Calculations on Hf1 Ni1 (Pm$\bar{3}$m, No. 221) (at the lattice parameters of NiTi) with MACE-MPA-0 (machine-learned potential) yield an incompressibility of 263 GPa. With vdW-DF2, we obtain for Ag7 Mo1 (I4/mmm, No. 139) (remark: not the ground state; doubtful: the run may have ended in a false, metastable or unconverged electronic or spin state) a N(E) within ~0.4 eV of E$_F$ of 0.959 states/eV per atom and a largest local spin magnetic moment μ$_{spin}$ of 0.169 Bohr magnetons. Calculations on Cs1 H8 Pd2 Rb3 (P$\bar{4}$, No. 81) (P = 2 GPa) with PBEsol yield a calculated energy band gap of 3.03 eV. Calculations on alpha-nitrogen (N) (P = 1 GPa) with HSE06+D3 yield a nearest-neighbor distance averaged over all atoms of 1.101 Å, a distance from nitrogen to the closest atom in its first coordination shell of 1.101 Å and a d$_{max}$ from N to its first coordination shell of 1.101 Å.